DFT results

DFT-r2SCAN gives the point defect Zn(N) in hexagonal TaN (P-6m2, no. 187) a Bader charge of Zn of -0.82 e, a magnetic moment of Zn of 0.2 μB, a relaxation volume of 12.3 Å³, a shortest Zn-Ta distance of 2.34 Å and a shortest Zn-N distance of 2.94 Å.
DFT-HSE06 predicts that a substitutional vanadium impurity at the titanium site in anatase TiO2 (charge -1, spin 1, about C2v symmetry, nucleus: O with 2 Ti at 1.88 to 1.89 Å and 1 V at 2.07 Å, 2.07 Å from the atom with the most spin) has an isotropic ¹⁷O hyperfine coupling a of 1.34 MHz, an axial ¹⁷O hyperfine coupling b (A∥ = a + 2b) of -1.38 MHz, a quadrupole coupling eQVzz/h of ¹⁷O of 1.71 MHz, a field-gradient asymmetry η of 0.59, a net spin on the atom (in its Voronoi cell) of 0.014 electrons and a net p spin on the atom (in its PAW sphere) of -0.002 electrons.
HSE06 ΔSCF gives an O atom (bonded to 1 Si at 1.63 Å and 1 Hf at 1.98 Å with an angle of 148°; 3.2 Å from the defect's centre; 0.9 Å into the amorphous HfO2 from the interface) at a Si dangling bond (backed by three Si) (charge -1; 0.3 Å into the Si from the interface) in a stack of HfO2 on Si(001) (remark: atoms' shifts narrowly missed their lab check; one small model of the interface) a core-level O 1s binding-energy shift (relative to the mean line inside the amorphous HfO2 without the defect) of -0.50 eV.
r²SCAN ΔSCF on r²SCAN+rVV10 geometries gives an F atom (in a molecule with no bond to the surface; bonded to S; F-S 1.55 Å; one of 2 alike) of intact adsorbed SF4 on non-crystalline Al2O3 carrying 7.2 OH per nm² of surface (surface concentration Γ = 0.90 nm⁻²) (remark: not checked against measurements; one small patch, and a learned potential made the glass; the surface is metastable, as it has a lower form; partly dissociated, with a bond stretched by over 18%; at best metastable, as a reacted form is lower) an initial-state part of the F 1s shift (relative to F bonded to S in gaseous SF4, F-S 1.56 Å) of 0.93 eV.
LAK on r²SCAN geometries gives an O atom (bonded to 4 In; 3.06 Å from the defect) at an O vacancy holding one H (charge -1; as H on metal; the missing O was bonded to 2 In and 2 Zn; nearest metals In at 1.7 Å, In at 2.0 Å, Zn at 2.3 Å, Zn at 2.9 Å and Ga at 3.6 Å) in amorphous 5:1:3 indium-gallium-zinc oxide (remark: such values missed their lab check; a learned potential made the glass; it may ionize in a larger cell; metals trap two of the electrons, and in HSE06 such forms are almost never as stable as charge +1) a quadrupole coupling C_Q of ¹⁷O of -2.29 MHz.
harmonic transition-state theory on rev-vdW-DF2 gives ring ligand detachment from adsorbed Ru(cyclo[CCHCHCHCHCH]) to form Ru* and cyclo[CCHCHCHCHCH]* on the mixed Al–Ru termination of RuAl(110) (remark: this method missed its lab check on barriers; the saddle has no imaginary mode on a rigid slab) a log10 of the backward rate constant in s⁻¹ (300 °C, per site at unit coverages) of 9.1.
DFT-r2SCAN gives Ge at the coincidence-site interface formed by Ru(0001) and WC-structure TaN(0001) with Ta termination (area per solute 1.01 nm², supercell with 16:13 surface cells, rotation angle 13.9°, in-plane strains in TaN of 2.2% and 2.2%) (remark: this method missed its lab check; an idealized interface, with no sites tried inside the TaN; the host has moments that may be an artifact; the conductor would break within itself first) a Rice-Wang change in the work of separation per solute atom (negative if embrittling) (solute on the Ru fracture surface) of -1.02 eV and a change in the work of separation per area (solute on the Ru fracture surface) of -0.16 J/m².
DFT-PBEsol predicts that the band of the rock of CH2 bonded to C and N (mixed with the rock of CH3 bonded to C; the lower in wavenumber of 2 such; 2 modes per cell) at the reacting site before the step O-H* + O-SiH2(NEt2)* → (O)2SiH2* + HNEt2 (earlier: SiH2(NEt2)2 binds at O-H and loses NEt2 as HNEt2) on amorphous InGaZnO4 with 6.9 OH per nm² (1.2 nm² cell) (remark: not checked against measurements; one small patch, and a learned potential made the glass; rough, from few k-points) has an infrared intensity (per cell, summed over both in-plane directions) of 12 km/mol.